HSE06 on r2SCAN geometries gives an In atom (bonded to 6 O at 2.05 to 2.63 Å) in amorphous In-Ga-Zn oxide (In:Ga:Zn = 2:1:2) (defect-free, quenched sample 3) (remark: such values missed their lab check, which had only other elements; a learned potential made the glass) a ¹¹⁵In nuclear quadrupole coupling constant (C_Q) of -282 MHz.